First-principles data

1. Au3 Ga4 Pd1 Y2 (C222, orthorhombic), point defect Li_Ga (site 2 of 3), 1 out of 12: DFT-PBEsol substitution energy 0.14 eV
2. Ta2 W1(001) surface (Cmcm, orthorhombic), 9.2 Å thick film: DFT-r2SCAN computed band gap 0.00 eV
3. In1 N1 Sc2(001) surface (Cmcm, orthorhombic), 11.2 Å thick film: MS1 work function 3.26 eV
4. S1 Te1 Y2 (P6₃/mmc, hexagonal), point defect N_S, 1 out of 8: rVV10 (remark: doubtful: it includes the strain energy of another functional's geometry) substitution energy 1.22 eV
5. chalcopyrite MgSiAs2 (I-42d), Au substituting for Mg, 1 in 16: PET-OMat-S (machine-learned potential) substitution energy 1.37 eV
6. Sr2Bi2O2Se3 (C2/m), P substituting for Se (10-fold site), 1 in 9: DFT-HSE06 (remark: doubtful: the cell isn't fully relaxed) substitution energy 2.29 eV
7. Pt1 Ta2(101) surface (I4/mcm, tetragonal), 12.0 Å thick film: DFT-HSE06 computed band gap 0.00 eV
8. Ag1 In4 Mg5(110) surface (P4/mmm, tetragonal), 4.6 Å thick film: DFT-PBEsol surface energy 0.71 J/m²
9. Ge8 Si1 Sn3 (P3m1, trigonal), point defect P_Ge (site 4 of 8), 1 out of 24: PET-OMAD-S (machine-learned potential) substitution energy -0.07 eV
10. dicalcium stannate (Pbam, orthorhombic), point defect W_Sn, 1 out of 4: DFT-r2SCAN lattice constant a 5.707 Å, change in volume per atom -0.437 %
11. lead hafnium oxide(110) surface (C2/m, monoclinic), 14.9 Å thick film: rev-vdW-DF2 (remark: doubtful: it includes the strain energy of another functional's geometry) surface energy 0.83 J/m²
12. Ag4 Co1 Cu3 (P3m1, trigonal), point defect Pd_Ag (next to 9 Ag and 3 Cu), doped with 25% palladium: DFT-PBEsol lattice constant a 2.704 Å, lattice constant c 17.43 Å, mean distance from the doped site to its 12 nearest neighbours 2.713 Å, change in volume per atom -1.992 %
13. Ir1 Sb2 Zr6 (P6̄2m, hexagonal): DFT-PBEsol computed band gap 0.00 eV
14. Al2 As3 B1(010) surface (Imm2, orthorhombic), 17.1 Å thick film: optPBE-vdW surface energy 1.05 J/m²
15. double perovskite Sr2AlTaO6 (Fm-3m), Mn substituting for Ta, 1 in 4: BLYP (remark: doubtful: the moment doesn't fit the electron count, so bands are partly filled on this k-mesh) net spin moment of the cell 2.701 μB, largest spin moment on one atom 2.385 μB
16. barium zinc oxide(100) surface (Pnma, orthorhombic), 11.9 Å thick film: DFT-r2SCAN ionization potential 3.07 eV
17. Cu2 Ga1 Hf2 (P4/mbm, tetragonal), neutral point defect Cuᵢ, 30-atom host supercell: optB86b-vdW density of states within about 0.4 eV of the Fermi level 0.630 states/eV per atom
18. Mg8 S8 Se1 Te1 Zn2 (Cm, monoclinic): DFT-r2SCAN hole mass (harmonic mean over directions) 0.392 m_e, energy of mixing from Mg4ZnS4Se and Mg4ZnS4Te in the R3m structure 0.370 meV/atom
19. S3 Ta1 Te1 W1, isolated sheet: DFT-r2SCAN density of states within about 0.4 eV of the Fermi level 0.474 states/eV per atom
20. Zr3AlC (Cmcm), neutral Al-on-Zr antisite (14-fold site), 30-atom cell, from the pure elements: r²SCAN+SOC (remark: doubtful: it includes the strain energy of another functional's geometry) formation energy 1.58 eV
21. Fe1 Pt2, thin (101̄0)-oriented layer, around 13 Å in thickness: DFT-r2SCAN computed band gap 0.00 eV
22. Al3 Fe4 Ge1 (P4/mmm, tetragonal), point defect Zn_Al (site 2 of 2), 1 out of 12: PBEsol+DMFT largest lasting moment of a d shell in the paramagnet 0.644 μB, largest instantaneous moment of a d shell 1.746 μB
23. Ti6Sn2O (Fm-3m), (111) surface, 19.1 Å film: DFT-r2SCAN mean distance to the nearest neighbour 2.296 Å, distance between the film's outermost nuclei 17.35 Å, shortest distance between two atoms 2.047 Å
24. Ge1 Si2 Sn2 (P1, triclinic), point defect Sb_Sn (site 2 of 4), 1 out of 12: MS1 (remark: doubtful: it includes the strain energy of another functional's geometry) substitution energy 0.68 eV
25. ZrReSe4 (C2/m), sheet, 1 layer: r²SCAN+rVV10 (remark: doubtful: the cells may differ in a second way, such as a distortion that only some of them made, so their differences needn't come from the stated change) density of states within about 0.2 eV of the Fermi level 0.455 states/eV per atom
26. Ag3 Al2 Cu1(110) surface (P4mm, tetragonal), 10.7 Å thick film: PET-OMAD-S (machine-learned potential) surface energy 1.14 J/m²
27. Mg3Y3AgZn2 (P-62m): DFT-PBEsol density of states within about 0.2 eV of the Fermi level 0.909 states/eV per atom, shear modulus (Hill average) 26.71 GPa, Young's modulus (Hill average) 69.96 GPa, elastic constant C11 93.00 GPa, elastic constant C12 35.44 GPa, elastic constant C13 55.98 GPa
28. Ge1 Hf1 V1(100) surface (P4/nmm, tetragonal), 14.6 Å thick film: DFT-PBEsol work function 4.18 eV
29. Ru2CoNiGe4 (Cm): vdW-DF-cx density of states within about 0.2 eV of the Fermi level 0.490 states/eV per atom
30. Ca2 Ge2 Ni1 Rh1 (P4̄m2, tetragonal), point defect Pt_Rh, 1 out of 4: DFT-r2SCAN lattice constant a 4.199 Å, lattice constant c 6.745 Å, mean distance from the doped site to its 4 nearest neighbours 2.515 Å, change in volume per atom 0.659 %
31. Ge1 Sc1 Sm1 (I4/mmm, tetragonal): MACE-MPA-0 (machine-learned potential) volume 24.2 Å³ per atom
32. Ni2Cu (I41/amd), (001) surface, 20.9 Å film: DFT-HSE06 net magnetic moment 0.58 μB per atom